cubic GaAs, Te_As–Zn_Ga pair, charge 0, atom: As with 1 Zn at 2.41 Å and 3 Ga at 2.43 Å, 2.4 Å from the defect by PBEsol ΔSCF on r2SCAN geometries (remark: such values missed their lab check; one k-point can split like atoms by about 0.3 eV) → As 3d binding energy shift with respect to the pristine bulk -0.23 eV
CuAu-I ordered In0.5Ga0.5As, Pd_Ga, In and Ga in alternate (001) planes (the real alloy is mostly random), charge -1, atom: As with 1 Ga at 2.42 Å, 1 Pd at 2.47 Å and 2 In at 2.62 Å, 2.5 Å from the defect by HSE06 ΔSCF on r2SCAN geometries (remark: such values missed their lab check; one k-point can split like atoms by about 0.3 eV) → As 3d binding energy shift with respect to the pristine bulk -0.51 eV
cubic BAs (F-43m), Be on B's site next to a vacancy of As, charge 0, atom: As with 3 B at 2.06 to 2.09 Å and 1 Be at 2.18 Å, 2.2 Å from the defect by r2SCAN ΔSCF (remark: such values missed their lab check; one k-point can split like atoms by about 0.3 eV) → As 3d binding energy shift with respect to the pristine bulk -0.64 eV, initial-state component of the arsenic 3d XPS chemical shift, referenced to the defect-free host -0.64 eV, ΔEB(As 3d) due to final-state effects (vs. the pristine host) 0.00 eV
Al2O3 on the As-terminated (001) face of In0.5Ga0.5As, As atom (bonded to 1 Ga at 2.42 Å, 1 Al at 2.47 Å and 1 In at 2.66 Å; 5.5 Å from the defect's centre; 1.0 Å into the In0.5Ga0.5As from the interface) at a regular As-As bond with added 2 H (charge 0; 1.2 Å into the In0.5Ga0.5As from the interface) in a stack by r2SCAN ΔSCF on HSE06 geometries (remark: atoms' shifts narrowly missed their lab check; one small model of the interface; the alloy is an ordered stand-in; atoms move off their sites) → ΔEB(As 3d) with respect to the mean EB inside the In0.5Ga0.5As without the defect -0.37 eV
4H-SiC (No. 186), As_Si–Ga_Si pair, 4H polytype, charge 0, on the Si site with 4 C at 1.88 to 1.89 Å and the Si site with 4 C at 1.89 to 1.90 Å, atom: As with 4 C at 1.89 to 1.93 Å, part of the defect by PBEsol ΔSCF on r2SCAN geometries (remark: such values missed their lab check) → As 3d binding energy minus that of arsenic substituting for silicon in charge state +1 -0.49 eV